Simulation summary

- Ti$_{3}$NbCN$_{3}$ (space group R3m, No. 160): optPBE-vdW density of states within about 0.2 eV of the Fermi energy 0.389 states/eV per atom
- Y$_{2}$Zr$_{2}$Ag (space group I4/mmm, No. 139): PBEsol density of states within about 0.2 eV of the Fermi energy 1.176 states/eV per atom, G$_{H}$ 33.23 GPa, Young's modulus (Voigt–Reuss–Hill average) 86.74 GPa, elastic constant C$_{11}$ 120.8 GPa, elastic constant C$_{12}$ 36.87 GPa, elastic constant C$_{13}$ 62.90 GPa